DFT results

1. CuBeSi in No. 216, spin-orbit: if heavy: r²SCAN with the coupling to phonons Sommerfeld coefficient γ in r2SCAN, with any correction for spin-orbit coupling 3.30 mJ/(mol K²)
2. V5B6 in No. 65: r²SCAN with the coupling to phonons Sommerfeld coefficient γ in r2SCAN, with any correction for spin-orbit coupling 10.87 mJ/(mol K²)
3. Y4Se3S in No. 123, spin-orbit: if heavy: r²SCAN with the coupling to phonons Sommerfeld coefficient γ in r2SCAN, with any correction for spin-orbit coupling 17.60 mJ/(mol K²)
4. Nb4MoSiP2 in No. 140, spin-orbit: if heavy: r²SCAN with the coupling to phonons Sommerfeld coefficient γ in r2SCAN, with any correction for spin-orbit coupling 11.27 mJ/(mol K²)
5. MgNi4P3 in No. 123: r²SCAN with the coupling to phonons Sommerfeld coefficient γ in r2SCAN, with any correction for spin-orbit coupling 13.16 mJ/(mol K²)
6. Ni2GaGe in Fm-3m, spin-orbit: if heavy: r²SCAN with the coupling to phonons Sommerfeld coefficient γ in r2SCAN, with any correction for spin-orbit coupling 6.26 mJ/(mol K²)
7. Zr4Zn2O in No. 12: r²SCAN with the coupling to phonons Sommerfeld coefficient γ in r2SCAN, with any correction for spin-orbit coupling 26.49 mJ/(mol K²)
8. Mg2AlN2 in No. 164, spin-orbit: if heavy: r²SCAN with the coupling to phonons Sommerfeld coefficient γ in r2SCAN, with any correction for spin-orbit coupling 2.34 mJ/(mol K²)